Q: What does r2SCAN give for manganese gold antimonide (MnAuSb) (F$\bar{4}$3m)?
A: The wavelength (dip in reflectance) is 690 nm and the reflectance (dip in reflectance) is 57 %.

Task: estimate the r2SCAN result for barium copper fluoride (BaCuF$_6$) (R$\bar{3}$m).
Answer: wavelength (dip in reflectance) 690 nm and reflectance (dip in reflectance) 6 %

Q: What does r2SCAN give for LaCuIn (P-62m)?
A: The wavelength (dip in reflectance) is 730 nm and the reflectance (dip in reflectance) is 56 %.

Task: estimate the r2SCAN result for technetium nitride (Tc$_2$N) (P6$_3$/mmc).
Answer: wavelength (dip in reflectance) 740 nm and reflectance (dip in reflectance) 53 %

Q: What does r2SCAN give for Ca6ZnIn5 (Cmmm)?
A: The wavelength (dip in reflectance) is 520 nm and the reflectance (dip in reflectance) is 53 %.

Q: What does r2SCAN give for Ca3Au4In2 (C2/m)?
A: The wavelength (dip in reflectance) is 630 nm and the reflectance (dip in reflectance) is 54 %.

Q: What does r2SCAN give for YAu$_3$Al$_2$ intermetallic (Cmmm)?
A: The wavelength (dip in reflectance) is 510 nm and the reflectance (dip in reflectance) is 46 %.

Q: What does r2SCAN give for Y3ScIr8 (R3m)?
A: The wavelength (dip in reflectance) is 740 nm and the reflectance (dip in reflectance) is 61 %.

Q: What does r2SCAN give for BaAgIn2Sn (I4mm)?
A: The wavelength (dip in reflectance) is 530 nm and the reflectance (dip in reflectance) is 56 %.

Task: estimate the r2SCAN result for ScMgZn$_2$ intermetallic (P6$_3$/mmc).
Answer: wavelength (dip in reflectance) 430 nm and reflectance (dip in reflectance) 43 %

Q: What does r2SCAN give for La2ScRh4As3 (P-4m2)?
A: The wavelength (dip in reflectance) is 530 nm and the reflectance (dip in reflectance) is 43 %.

Task: estimate the r2SCAN result for Mg$_4$Zn$_3$Sn intermetallic (P4/mmm).
Answer: wavelength (dip in reflectance) 560 nm and reflectance (dip in reflectance) 75 %

Q: What does r²SCAN+U give for gadolinium copper manganese oxide (GdCu$_3$Mn$_4$O$_{12}$) (Im$\bar{3}$)?
A: The wavelength (dip in reflectance) is 580 nm and the reflectance (dip in reflectance) is 21 %.

Task: estimate the r2SCAN result for Sr2IrPdIn4 (Amm2).
Answer: wavelength (dip in reflectance) 550 nm and reflectance (dip in reflectance) 46 %

Task: estimate the r2SCAN result for scandium zirconium germanide (ScZrGe) (P4/nmm).
Answer: wavelength (dip in reflectance) 700 nm and reflectance (dip in reflectance) 45 %

Q: What does r2SCAN give for Sc$_2$Zn intermetallic (Cmcm)?
A: The wavelength (dip in reflectance) is 550 nm and the reflectance (dip in reflectance) is 48 %.

Task: estimate the r2SCAN result for Hf$_2$TaIn intermetallic (P4/mmm).
Answer: wavelength (dip in reflectance) 510 nm and reflectance (dip in reflectance) 44 %

Task: estimate the r2SCAN result for Li2ZrP2 (P-3m1).
Answer: wavelength (dip in reflectance) 430 nm and reflectance (dip in reflectance) 23 %

Q: What does r2SCAN give for Sr$_2$Rh$_5$Zn$_{12}$ intermetallic (R$\bar{3}$m)?
A: The wavelength (dip in reflectance) is 580 nm and the reflectance (dip in reflectance) is 53 %.

Q: What does r2SCAN give for MnPt$_2$Cu intermetallic (I4/mmm)?
A: The wavelength (dip in reflectance) is 570 nm and the reflectance (dip in reflectance) is 55 %.

Q: What does r2SCAN give for Mg4AuBi (P4/mmm)?
A: The wavelength (dip in reflectance) is 630 nm and the reflectance (dip in reflectance) is 37 %.

Task: estimate the r2SCAN result for Fe4Co (I4/mmm).
Answer: wavelength (dip in reflectance) 440 nm and reflectance (dip in reflectance) 50 %

Task: estimate the r2SCAN result for yttrium platinum antimonide (Y$_2$Pt$_9$Sb) (P4/mmm).
Answer: wavelength (dip in reflectance) 660 nm and reflectance (dip in reflectance) 51 %

Task: estimate the r2SCAN result for Mg$_5$Zn$_4$Ga intermetallic (P4/mmm).
Answer: wavelength (dip in reflectance) 520 nm and reflectance (dip in reflectance) 70 %